Simulation summary

- orthorhombic Al₂Cu (space group Cmcm), point defect V_{Cu}×, 36-atom cell, Al-rich: r²SCAN defect formation energy 0.64 eV
- FeB-type HfSi, point defect V_{Si}×, 32-atom cell, Si-rich: GGA-PBEsol defect formation energy 2.84 eV
- rock-salt ZrN, point defect V_{Zr}×, 32-atom cell, N-rich: DFT-LDA (remark: doubtful: it includes the strain energy of another functional's geometry) defect formation energy -0.23 eV
- TiSiC2 (space group P3m1), neutral C-on-Si antisite (site 2 of 2), 32-atom cell, from the pure elements: vdW-DF-cx (remark: doubtful: it includes the strain energy of another functional's geometry) defect formation energy 4.30 eV
- monoclinic NiCu₂Al₃ (space group P2/m), point defect Cu_{Ni}×, 24-atom cell, from the pure elements: GGA-PBE defect formation energy 1.17 eV
- monoclinic Sn₂Mo₂S₇Se (space group Pm), point defect V_{Sn}× (next to 6 S), 24-atom cell, from the pure elements: vdW-DF-cx (remark: doubtful: it includes the strain energy of another functional's geometry) defect formation energy 1.78 eV
- orthorhombic ordered Hf₀.₇₅Zr₀.₂₅O₂ (space group Amm2), point defect Hfᵢ×, 24-atom cell, from the pure elements: GGA-PBEsol (remark: doubtful: it includes the strain energy of another functional's geometry) defect formation energy 3.47 eV
- ordered In₀.₅Ga₀.₅Te, point defect V_{In}× in a sheet, 36-atom cell, from the pure elements: GGA-PBEsol defect formation energy 2.49 eV
- monoclinic ordered Si₀.₈₇₅Ge₀.₁₂₅ (space group Cm), point defect V_{Si}× (site 7 of 7), 32-atom cell, Ge-rich: GGA-PBEsol (remark: doubtful: the cell, or its vacuum, may be too small for this result) defect formation energy 2.67 eV
- trigonal Al₄TeSeS₂ (space group P3m1), point defect V_{S}× (site 2 of 2), 72-atom cell, from the pure elements: r2SCAN+D3(BJ) defect formation energy 4.50 eV
- trigonal Si₃CGe₂ (space group P3m1), point defect V_{Ge}× (site 2 of 2), 24-atom cell, from the pure elements: r²SCAN (remark: doubtful: it includes the strain energy of another functional's geometry) defect formation energy 2.37 eV
- trigonal ZrTe₂ (space group P-3m1), point defect Liᵢ×, 27-atom cell, Zr-rich: PBE+D3(BJ) defect formation energy -1.40 eV